DFT results

Task: estimate the r2SCAN result for Mg4Sc5Hf3N12 in C2/m.
Answer: enthalpy of formation -1.7 eV atom⁻¹

Q: What does r2SCAN give for Sc3GeSe2 in Immm?
A: The enthalpy of formation is -1.6 eV atom⁻¹.